DFT results

Formula, Symmetry, System, Theory, Remark, Result, experiment
Ag₂HgSiS₄, I-42m, -, DFT-r2SCAN, -, hole conductivity effective mass (directional harmonic mean) 0.934 mₑ; modulus of rigidity (Hill average) 16.46 GPa; Hill Young's modulus E_H 45.43 GPa; C11 77.93 GPa; C12 56.54 GPa; C13 55.00 GPa, -
sodium lithium zinc telluride (NaLiZnTe₂), P3m1, -, mBJ, -, hole conductivity effective mass (directional harmonic mean) 0.629 mₑ, -
TiP₂O₆F₂, P-3m1, -, mTASK, doubtful, hole conductivity effective mass (directional harmonic mean) 1.968 mₑ, -
Al₄B₂N₂AsP₃, P1, -, MGGAC, -, hole conductivity effective mass (directional harmonic mean) 0.447 mₑ, -
Li₂AgAsS₄, I-42m, -, DFT-PBEsol, -, hole conductivity effective mass (directional harmonic mean) 1.338 mₑ; modulus of rigidity (Hill average) 13.59 GPa; Hill Young's modulus E_H 36.77 GPa; C11 58.68 GPa; C12 42.36 GPa; C13 34.05 GPa, -
CdAt₂, C2/m, -, v2-sregTM, doubtful, hole conductivity effective mass (directional harmonic mean) 0.657 mₑ, -
CaBiSbO4, Cm, -, mBEEF, -, hole conductivity effective mass (directional harmonic mean) 2.147 mₑ; enthalpy of mixing ΔH_mix from the C2/m end members CaBi₂O₄ and CaSb₂O₄ 15.93 meV per atom, -
titanium oxide (TiO₂), P6₂22, -, DFT (LDA), doubtful, hole conductivity effective mass (directional harmonic mean) 1.649 mₑ, "TiO2 (anatase, I41/amd): hole mass 0.8 m_e"
AuGaS2, R-3m, -, DFT-r2SCAN, -, hole conductivity effective mass (directional harmonic mean) 0.551 mₑ, -
Sb₂SeTe₂, P-1, -, r2SCAN+D3(BJ), doubtful: the gap is so narrow that the bands may be inverted, hole conductivity effective mass (directional harmonic mean) 0.109 mₑ, -
Mg2SeTe, P4/mmm, -, DFT-PBEsol, doubtful, hole conductivity effective mass (directional harmonic mean) 0.315 mₑ, -
BiSb₃Te₆, Pm, -, r2SCAN+D3(BJ), -, hole conductivity effective mass (directional harmonic mean) 0.159 mₑ, -
NaLiMnI2Br2, C2, -, vdW-DF-C09, -, hole conductivity effective mass (directional harmonic mean) 2.365 mₑ; largest on-site spin moment 4.459 Bohr magnetons, -
KH2NiPO5, Pmn21, -, DFT-PBEsol, -, hole conductivity effective mass (directional harmonic mean) 2.187 mₑ; largest on-site spin moment 1.597 Bohr magnetons, -
magnesium mercury zinc telluride (MgHgZn₂Te₄), P3m1, -, DFT-PBEsol, -, hole conductivity effective mass (directional harmonic mean) 0.160 mₑ; modulus of rigidity (Hill average) 16.45 GPa; Hill Young's modulus E_H 43.80 GPa; C11 65.51 GPa; C12 33.18 GPa, -
MgPSe3, R-3, "sheet, 1 layer", MVS, -, hole conductivity effective mass (directional harmonic mean) 0.573 mₑ, -
Hf2ZrS4Se2, C2, -, DFT (LDA), -, hole conductivity effective mass (directional harmonic mean) 0.313 mₑ, -
CdGa₂GeN₄, I-42m, -, BLYP+D3, -, hole conductivity effective mass (directional harmonic mean) 0.371 mₑ, -
LiCaAs, P4/nmm, -, LAK, -, hole conductivity effective mass (directional harmonic mean) 0.387 mₑ, -
Mg6Te5Se, C2/m, -, LAK, doubtful, hole conductivity effective mass (directional harmonic mean) 0.589 mₑ, -
Cd₂SnGeP₄, I-4, -, MS0, -, hole conductivity effective mass (directional harmonic mean) 0.203 mₑ, -
lead cadmium sulfide (Pb₄CdS₅), I4/m, -, DFT-PBEsol, -, hole conductivity effective mass (directional harmonic mean) 0.317 mₑ; modulus of rigidity (Hill average) 27.99 GPa; Hill Young's modulus E_H 72.71 GPa; C11 119.5 GPa; C12 43.35 GPa, -
Al₃B₂P₄As, Cm, -, DFT-HSE06, doubtful, hole conductivity effective mass (directional harmonic mean) 0.339 mₑ, -
Cu2ZrS3, C2/m, -, WC, doubtful, hole conductivity effective mass (directional harmonic mean) 0.838 mₑ, -
barium calcium fluoride (Ba₄CaF₁₀), I4/m, -, DFT-r2SCAN, doubtful, hole conductivity effective mass (directional harmonic mean) 3.895 mₑ, -
indium gallium scandium phosphide (In₃GaSc₂P₆), C222, -, PBEsol+SOC, -, hole conductivity effective mass (directional harmonic mean) 0.540 mₑ, -
MgCuP, P63mc, -, r2SCAN+D3(BJ)-ATM, -, hole conductivity effective mass (directional harmonic mean) 0.283 mₑ, -
magnesium mercury selenide (Mg₂HgSe₃), Cc, -, mBJ, doubtful, hole conductivity effective mass (directional harmonic mean) 0.691 mₑ, -
Be2Si2AsP3, Pm, -, rSCAN, doubtful: the gap is so narrow that the bands may be inverted, hole conductivity effective mass (directional harmonic mean) 0.417 mₑ, -
Rb₃NbSeSTe₂, Cm, -, optB88-vdW, -, hole conductivity effective mass (directional harmonic mean) 0.965 mₑ, -
Th₂S₂SeH₂, R-3m, -, r2SCAN+rVV10, doubtful, hole conductivity effective mass (directional harmonic mean) 1.128 mₑ, -
PtS2, R-3m, "sheet, 1 layer", HSEsol, doubtful, hole conductivity effective mass (directional harmonic mean) 0.774 mₑ, -